First-principles data

Within r²SCAN, the Σ33 (118)[1-10] symmetric tilt grain boundary in bcc Nb is found to have a shortest Nb-Nb contact of 2.56 Å.